crystal	space group	system	method	calculated bandgap of the H-filled structure [eV]
YScCu2Ge2	P-3m1	element: H	r2SCAN	0.00